First-principles data

r²SCAN+rVV10 run on single Mn atom on suspended monolayer h-BN with a six-atom nanopore (one ring missing), 6 rim atoms each saturated by one H, where it lands finished: Bader charge of Mn = 0.07 e, Hirshfeld moment of Mn = 5.03 μB, net spin moment = 5 μB, shortest Mn-H distance = 3.44 Å, shortest Mn-N distance = 4.03 Å, shortest Mn-B distance = 4.06 Å
r²SCAN+rVV10 run on single manganese atom on free-standing graphene with a divacancy whose 4 rim carbons each carry one H, where it lands finished: Bader charge of Mn = 0.65 e, Hirshfeld moment of Mn = 5.45 μB, net spin moment = 5 μB, shortest Mn-C distance = 2.32 Å
r²SCAN run on hafnium nitride (HfN) (space group Fm-3m, #225), vacancy-mediated Mn diffusion, on Hf's site, paired with a vacancy of Hf finished: Bader charge of Mn (at the transition state) = 0.92 e, magnetic moment of Mn (at the transition state) = 3.46 μB, relaxation volume (at the transition state) = 2.2 Å³, shortest Mn-N distance (at the transition state) = 2.06 Å, shortest Mn-Hf distance (at the transition state) = 2.67 Å